First-principles data

Crystal & Space group & Case & Method & Remark & Result \\
\hline
FePt$_{2}$B & No. 62 & - & PET-OMat-S (machine-learned potential) & - & lowest q = 0 optical phonon frequency ν$_{opt}$ (minus sign if imaginary) -33.05 cm-1 \\
C$_{6}$H$_{7}$NO$_{3}$ & No. 11 & - & HSE03 & - & effective mass of electrons 2.61 m_0 \\
HgCd$_{2}$S$_{2}$Se & No. 156 & - & DFT-LDA & - & VRH shear modulus G 16.59 GPa; VRH-averaged elastic modulus E 45.68 GPa; stiffness matrix element C11 88.96 GPa; stiffness matrix element C12 50.28 GPa; stiffness matrix element C13 45.06 GPa; stiffness matrix element C33 95.13 GPa \\
In4Ga2N3As3 & P3m1 & - & r2SCAN meta-GGA & - & unit-cell parameter a 3.794 Å; unit-cell edge length c 19.17 Å; theoretical density 6.014 g/cm³; nearest-neighbor distance averaged over all atoms 2.262 Å; shortest center-to-vertex distance in the As coordination polyhedron 2.375 Å; longest As–neighbour distance in the first coordination sphere 2.669 Å \\
Ni$_{3}$AgCuGa$_{3}$ & No. 25 & (100) plane strained biaxially by -0.75% & r2SCAN meta-GGA & - & longest Ga–neighbour distance in the first coordination sphere 2.810 Å; ε$_{⊥}$ (normal to the (100) plane) 0.878 % \\
RuNi3Ge2Si2 & Amm2 & - & GGA-PBEsol & - & formation energy from the elements -0.38 eV atom⁻¹ \\
W$_{5}$Mo$_{7}$ & No. 10 & - & r2SCAN meta-GGA & - & shortest center-to-vertex distance in the Mo coordination polyhedron 2.733 Å; longest Mo–neighbour distance in the first coordination sphere 2.743 Å \\
Sc2GaAlN4 & I-4 & +1.5% uniaxial strain along [110] & r2SCAN meta-GGA & without LO-TO splitting & highest optical phonon frequency at Γ 652 cm-1 \\
BaLa2MgS5 & I4/mcm & -2% uniaxial strain along [110] & r2SCAN meta-GGA & - & mean atomic volume 24.7 Å3/atom \\
VFeCoNi & No. 47 & lattice parameters set to VFeCoAg values & PBEsol+DMFT & - & largest local d moment surviving at long times in the paramagnet 1.214 μ_B; largest equal-time local magnetic moment of any d shell 2.134 μ_B; quasi-particle mass in units of the bare band mass 2.276 \\
TiRh & P4/mmm & +1.5% shear strain between [100] and [001] & GGA-PBEsol & - & electronic density of states near the Fermi level (within about 0.2 eV) 1.233 states/eV per atom; average Fermi velocity 3.511 10⁵ m/s; E$_{strain}$ 0.500 meV per atom; shear stress component 0.790 GPa \\
PbHgSSe & No. 8 & - & PBEsol0 & - & computed E$_{g}$ 0.94 eV \\